## C12H12CoN10O2 [Aea2]
r2SCAN+rVV10 results
energy above hull: 240 meV/atom
cohesive energy: 4.92 eV/atom
density: 1.76 g/cm³

## MgAu7 [I4/mmm]
r²SCAN results
shear modulus: 29.0 GPa
Young's modulus: 81.3 GPa
Poisson ratio: 0.40
density: 16.7 g/cm³
hydrostatic bulk modulus: 141 GPa
universal anisotropy index: 0.44